Simulation summary

1. KV3O6(SeO3)2 [Cm]: DFT (r2SCAN) mass per unit volume 3.17 g/cc, cohesive energy per atom 4.88 eV atom⁻¹
2. BaHf(BO3)2 [R-3], temperature: 300: Boltzmann equation in r²SCAN orientationally averaged κ_lat at 300 K from r2SCAN 2.25 W/(m·K), r2SCAN BTE phonon thermal conductivity κph in the direction of poorest heat conduction at 300 K 1.31 W/(m·K), max-to-min anisotropy ratio of the phonon thermal conductivity at 300 K from r²SCAN BTE calculations 2.08, mean relative phonon linewidth at 300 K (BTE, r2SCAN) 4.54 %, Wigner coherence term as a fraction of the total lattice thermal conductivity at 300 K (r2SCAN, Boltzmann transport) 14.22 %
3. orthorhombic BaCuScS3 [Cmcm, no. 63]: AMSET without the carriers' screening of phonons (r²SCAN's bands fitted to HSE06's, with spin-orbit coupling) hole mobility at 600 K (AMSET) 7 cm2/V·s, peak thermoelectric power factor (PF) for holes calculated with AMSET at 600 K 5.4 μW/(cm K²), AMSET thermopower at 600 K for 10¹⁹ cm⁻³ hole doping 384 uV/K, dimensionless figure of merit at 600 K, optimized over hole concentration, for an assumed phonon thermal conductivity 0.24, hole mobility μh at 600 K along the second-highest-mobility axis (AMSET) 6 cm2/V·s, Fröhlich scattering rate for holes in the pristine material at 600 K 297.1 per ps
4. AgHg2GaS4 [Pmn21]: DFT (r2SCAN) formation enthalpy -0.4 eV atom⁻¹
5. tetragonal MgRu2RhIr2 [P4mm, no. 99]: DFT (r2SCAN) formation enthalpy -0.1 eV atom⁻¹
6. tetragonal ZnGa2SiAs4 [I-42m, no. 121]: r²SCANh (remark: without LO-TO splitting) ω_max(Γ) 393 1/cm
7. tetragonal LiNiAsO4 [P4122, no. 91]: r²SCAN+U bulk modulus B0 143 GPa
8. monoclinic RbBiO2 [C2/c, no. 15]: DFT (r2SCAN) mass per unit volume 6.34 g/cc, energy above the convex hull of competing phases -27 meV atom⁻¹, cohesive energy per atom 3.64 eV atom⁻¹
9. rhombohedral Li2HfTiRhIrGeSi [R3m, no. 160]: r²SCANh formation enthalpy -0.9 eV atom⁻¹
10. hexagonal aluminum monosulfide (AlS) [P63/mmc, no. 194]: HSE06+D3 mean atomic volume 21 Å³/atom
11. orthorhombic Mo2RuAl4B2 [Pmmn, no. 59], spin-orbit: if heavy: DFT (r2SCAN) phonon-limited resistivity along the most conductive direction at 300 K 18.19 μΩ cm, ratio of the resistivity along the least conductive direction to that along the most conductive 46.92, Ziman resistivity ρe-ph at T = 77 K (r²SCAN plus SOC correction, if any) 3.06 μΩ cm, r2SCAN phonon-limited temperature coefficient of resistivity α at 300 K with any correction for spin-orbit coupling 0.432 % per K, electron transport relaxation time τtr at 300 K (Drude model, r2SCAN, incl. any SOC correction) 28.2 fs, Drude plasma frequency from r2SCAN, SOC-corrected where applicable 2.24 eV
12. In2Pb [P-3m1]: DFT (PBEsol) formation enthalpy 0.0 eV atom⁻¹
13. orthorhombic Sn4O7F [Imm2, no. 44], pair: F O: a learned potential lowest two-atom swap energy from a machine-learned potential (MLIP-relaxed cells, no DFT relaxation) -0.85 eV, lowest alternative site-ordering energy with the crystal as zero, by MLIP on cells optimised with the MLIP and not DFT (smallest cells, or any cell when clearly below zero) -23 meV atom⁻¹
14. monoclinic PbSn2GeTe4 [Cm, no. 8], temperature: 600, bands: hse06, carriers: holes, doping: 19: strained cells' stresses (r²SCAN+rVV10) longitudinal elastic modulus (AMSET input) 64 GPa
15. cubic NaPbPt6O8 [Pm-3, no. 200]: DFT (r2SCAN) ρ(300 K) for 8 nm × 8 nm wire from r2SCAN 26.2 μΩ cm
16. Ba3SiO5 [I4/mcm]: G0W0 with spin-orbit coupling calculated VBM–CBM gap 5.7 eV
17. trigonal SnBi2Sb2 [P-3m1, no. 164], (01-15) surface plane: DFT (r2SCAN) vacuum work function 4.0 eV
18. triclinic V2W2O11 [P-1, no. 2]: DFT (r2SCAN) (remark: without LO-TO splitting) ω_max(Γ) 1076 1/cm
19. monoclinic BeGa2GeN4 [Pc, no. 7]: hybrid DFT (HSE06) calculated minimum vertical gap between the valence and conduction bands 4.12 eV
20. tetragonal lithium thiogallate (LiGaS2) [I-42d, no. 122], (211) surface plane: r²SCAN+rVV10 γ_surf 0.8 J/m^2
21. orthorhombic V3N [C2221, no. 20], (041) surface plane: DFT (r2SCAN) vacuum work function 3.6 eV
22. ZrTiTe6 [Pm]: r²SCAN+rVV10 modulus of rigidity (G) 19 GPa, E-modulus 48 GPa
23. Ni3ZnAl2 [P-3m1]: DFT (r2SCAN) formation enthalpy -0.5 eV atom⁻¹
24. cubic titanium dioxide (TiO2) [Pn-3m, no. 224]: hybrid DFT (HSE06) calculated VBM–CBM gap 4.4 eV [experimental value: TiO2 (phase not stated): band gap 3.2 eV (bulk)]